DFT results

With r2SCAN meta-GGA, we obtain for the (311) surface plane of cubic Ta8CN7 (Fm-3m) (a half layer of Ta termination above 4 N, 4 Ta and CN3 and, on the other side, a half layer of Ta termination above CN3, 4 Ta and 4 N) an average isotropic surface stress (positive = tensile) of 2.5 N/m.

Calculations on the (10-11) surface plane of trigonal Ba2LaFe3O9 (P-3m1) (a half layer of FeO2 termination above BaO and, on the other side, a half layer of FeO2 termination above O) with r2SCAN meta-GGA yield an average isotropic surface stress (positive = tensile) of 0.2 N/m.

With r2SCAN meta-GGA, we obtain for the (10-11) surface of Sr3ZnNb2O9 (P-3m1) (ending in half a plane of ZnO2 over SrO) an average isotropic surface stress (positive = tensile) of 0.2 N/m.

Calculations on the (100) surface plane of cubic Ti4O3N (Pm-3m) (Ti2O2 termination above Ti2ON and, on the other side, Ti2ON termination above Ti2O2) with r2SCAN meta-GGA yield an average isotropic surface stress (positive = tensile) of 7.1 N/m.